We ran MACE-MPA-0 (machine-learned potential) on trigonal Sr3Ti2RuO9 (P-3m1) and found that its E_form is -2.84 eV per atom. We ran SevenNet-l3i5 (machine-learned potential) on orthorhombic CaIrS2O (Cmcm) and found that its E_form is -1.00 eV per atom.